Calculated properties

1. andalusite (Al2SiO5): r2SCAN modulus of rigidity 98 GPa, Young's modulus (Y) 243 GPa [observed: shear modulus 100.4 GPa (andalusite, single crystal, Voigt average of single-crystal stiffnesses, Brillouin scattering); Al2SiO5 (sillimanite, Pnma): Young's modulus 235.9 GPa]
2. tetragonal SiC2 [P4_32_12, #96]: r²SCANh atomic volume 8.2 Å³/atom
3. Pd2InSn [Fm-3m], (110) surface: r2SCAN γ_surf 0.63 J/m^2
4. Ti2NbHgB4 [P-6m2], (0001) surface: PBEsol γ_surf 1.75 J/m^2
5. orthorhombic Pt3CuO6 [Cmmm, #65]: r²SCAN+U (remark: the magnetic order is undecided) max. atomic moment 0.62 Bohr magnetons, saturation magnetisation μ_0M_s 0.09 T, magnitude of the spin polarisation of the Fermi-level density of states 47 %, energy gain of the FM state over the most stable alternative spin configuration 1 meV per magnetic atom
6. trigonal Rh7Os8Li6 [P-3m1, #164]: PBEsol modulus of rigidity 85 GPa, Young's modulus (Y) 220 GPa
7. monoclinic NbMg6O8 [P2/c, #13]: r2SCAN E_f -2.90 eV per atom
8. orthorhombic WTa2Dy2CaN6(021) [Pnma, #62]: r2SCAN γ_surf 1.69 J/m^2
9. cubic ZrB12 [Fm-3m, #225]: Meep, on r²SCAN 365 nm extinction ratio as a wire-grid polarizer 23.5 dB, wire-grid transmittance T at λ = 365 nm 67 %
10. MgZnSb4 [F222], (100) surface: r²SCAN+rVV10 γ_surf 0.51 J/m^2
11. orthorhombic SnCdSe3 [C222_1, #20]: HSE06 computed minimum direct band gap 1.88 eV
12. PtSe [P42/mmc]: r²SCAN with spin-orbit coupling signed inversion gap at the r2SCAN level (positive if normal, negative if inverted) 0.31 eV
13. YTa2O5N [Pc], (011) surface: r2SCAN γ_surf 1.50 J/m^2
14. orthorhombic In6S7 [Pmmn, #59]: r2SCAN magnetic moment per atom 0.00 μB per atom
15. TiVC [I-42d]: r2SCAN magnetic moment per atom 0.00 μB per atom
16. tetragonal Hg4PtPd3 [I4/mmm, #139]: r2SCAN ρ_calc 15.58 g cm⁻³, energy above the lowest-energy combination of other phases 20 meV per atom, cohesive energy E_c 2.64 eV per atom, density of states at the Fermi level 0.23 per eV per atom
17. tetragonal BiLiSe2(100) [I4_1/amd, #141]: r²SCAN+rVV10 γ_surf 0.31 J/m^2
18. cubic PtSbSe [P2_13, #198]: LDA modulus of rigidity 45 GPa, Young's modulus (Y) 120 GPa
19. MgW6O12 [R-3], temperature: 300, grain: 50: r2SCAN maximum directional lattice thermal conductivity at 300 K from the Boltzmann transport equation with r2SCAN 14.15 W m-1 K-1, direction-averaged phonon thermal conductivity of the isotopically pure crystal at 300 K from the Boltzmann transport equation with r2SCAN 13.70 W m-1 K-1, four-phonon (4ph) share of scattering among the phonons responsible for heat transport at 300 K from the Peierls–Boltzmann equation in r2SCAN 2.1 %, mean free path above which phonons carry half of the heat at 300 K (Boltzmann transport, r²SCAN) 164.5 nm, κ_L along a at 300 K (BTE, r2SCAN) 14.15 W m-1 K-1, lattice thermal conductivity along the b axis at 300 K (BTE, r2SCAN) 14.15 W m-1 K-1
20. Cu4TiSe4 [P-43m], temperature: 300: PBEsol κ_L along the c axis at 300 K from the phonon BTE with PBEsol 4.00 W m-1 K-1
21. orthorhombic ZnSiAsP [I2_12_12_1, #24]: HSE06 computed bandgap energy 1.81 eV
22. monoclinic Mg2Ag6BaGe4O12 [C2/m, #12]: r2SCAN ρ_calc 6.56 g cm⁻³, energy above the lowest-energy combination of other phases 22 meV per atom, cohesive energy E_c 4.56 eV per atom, density of states at the Fermi level 0.03 per eV per atom
23. tetragonal ordered MgSn0.5Ge0.5Sb2 [I-4, #82]: HSE06 computed bandgap energy 0.94 eV
24. monoclinic V2Ni2O7 [C2/m, #12]: r²SCAN+U modulus of rigidity 49 GPa, Young's modulus (Y) 132 GPa
25. orthorhombic ZnGeN2 [Pca2_1, #29]: r2SCAN E_f -0.32 eV per atom
26. Ba2SbI [R-3m]: AFQMC on the volume (with the RPA's size correction) volume from auxiliary-field quantum Monte Carlo 44.90 Å³/atom, volume correction ΔV/V from AFQMC -0.6 %, bulk modulus K calculated with AFQMC 25 GPa
27. rhombohedral Pd6K7Se12I [R3m, #160]: HSE06 atomic volume 28.4 Å³/atom
28. orthorhombic Dy9S8F11(110) [Imm2, #44]: r²SCAN+rVV10 γ_surf 1.12 J/m^2
29. hexagonal Ti2Hf7O9 [P-62m, #189]: r²SCAN+U E_f -2.77 eV per atom
30. rhombohedral InBiSe2 [R-3m, #166]: r²SCAN+rVV10 ρ_calc 7.13 g cm⁻³, energy above the lowest-energy combination of other phases 90 meV per atom, cohesive energy E_c 3.08 eV per atom, density of states at the Fermi level 0.03 per eV per atom
31. orthorhombic TaZrB4(011) [Immm, #71]: r2SCAN γ_surf 2.30 J/m^2
32. monoclinic NbGa4O8 [C2/m, #12]: r2SCAN magnetic moment per atom 0.00 μB per atom